PET-MAD-S 1.6 (machine-learned potential) predicts that the (10-10) surface plane of La<sub>3</sub>CSb in P6<sub>3</sub>/mmc, No. 194 (12.1 Å slab) has a surface energy σ of 0.5 J m-2. PBEsol predicts that the (110) surface plane of V<sub>3</sub>Ni<sub>2</sub> in I4/mmm, No. 139 (3.5 Å slab) has a surface energy σ of 2.8 J m-2. WC gives the (11-20) surface plane of Ga<sub>2</sub>BP<sub>3</sub> in P3m1, No. 156 (7.3 Å slab) (remark: doubtful: it includes the strain energy of another functional's geometry) a surface energy σ of 0.7 J m-2. WC predicts that the (0001) surface plane of Mn in P6<sub>3</sub>/mmc, No. 194 (5.9 Å slab) (remark: doubtful: it includes the strain energy of another functional's geometry) has a surface energy σ of 3.1 J m-2.